Calculated properties

1. thermal ALD of Cu on Cu(111) from Cu(hfac)2, then (CH3)2NNH2, doses: 10 Pa for 2 s then 100 Pa for 10 s, with 5 s purges, hfac: hexafluoroacetylacetonate: a mean-field microkinetic model on rev-vdW-DF2 (worse than guessing on published processes) (remark: this model missed its lab check; the precursor already loosens a ligand as it lands; the model has no sink for the precursor's carbon, so any that stays limits growth; no growth of Cu, with solid C favoured; that may be false, as this functional puts deposition too far uphill; not yet steady) net Cu atom uptake per ALD cycle at 200 °C 0.011 atoms/nm²